{"formula": "unpassivated Cu(111) surface", "case": "reaction TaCl5 → TaCl4* + Cl* (dissociative adsorption), in-plane supercell area 0.88 nm²", "xc": "rev-vdW-DF2//r2SCAN+rVV10", "remark": "not checked against measurements", "adsorption energy before reaction (negative if bound) [eV]": -0.99, "reaction energy (from the separated reactants to the product) [eV]": -1.12, "reaction energy (from the separated reactants to the product, at the best site found) [eV]": -1.30}
{"formula": "HF-promoted aqueous Si–F hydrolysis in Si(SiH3)3–F (a model cluster for Si after halogen etching)", "case": "associative attack at 1 molar etchant, with 3 more water molecules included explicitly", "xc": "PBE0-D3(BJ)/SMD//B3LYP-D4", "remark": "this method missed its lab check", "Gibbs energy of the product complex relative to the separated reactants (25 °C) [kJ/mol]": 28.5}
{"formula": "gaseous InMe(SiMe3)", "case": "name: methyl(trimethylsilyl)indium", "xc": "binary-encounter-Bethe (BEB) theory on G0W0 levels//ωB97X-D3(BJ)", "remark": "not checked against measurements", "electron energy at the peak of the ionization cross section [eV]": 66}
{"formula": "hydroxyl-terminated bixbyite In2O3(111) with 3.4 bridging OH groups per square nanometer", "case": "surface O atom (bonded to 2 In, and to C of the adsorbate; 0.7 Å below the adsorbate-free surface's top heavy atom) beside intact adsorbed HCOOH, adsorption density 0.56 nm⁻²", "xc": "PBEsol ΔSCF on r2SCAN+rVV10 geometries", "remark": "at best metastable, as a reacted form is lower", "core-level O 1s binding energy (from the vacuum level of the adsorbate-free surface, calibrated to one measured line) [eV]": 535.42, "core-level O 1s binding-energy shift (relative to the substrate's own line) [eV]": 1.36}